Calculations on bis(acetylacetonato)dioxomolybdenum adsorbed on a full inhibitor layer of (dimethylamino)trimethylsilane (bound by SiMe3(NMe2) → SiC5H14N* + ½ H2; 2.0 per nm²) on clean (110) surface of tungsten (1.48 nm² cell, gas at 10 Pa) with transition-state theory on optB88-vdW//r²SCAN+rVV10 (remark: not checked against measurements; the inhibitors move aside, over an unknown barrier; with estimated vibrations) yield a lg θ<sub>eq</sub> for molecular adsorption at 250 °C, with no reactions considered of 0.0.
With optB88-vdW//r²SCAN+rVV10, we obtain for the reaction C2F3O2* → C2F3O* + O* at a full inhibitor layer of CF3COOH (bound by CF3COOH → C2O2F3* + ½ H2; 5.6 per nm²) on bare TiN(100) (1.78 nm² cell) (remark: r2SCAN+rVV10 missed its lab check on layers' densities and losses; the products may lie far above their lowest places) a reaction energy to the adsorbed products of 2.34 eV.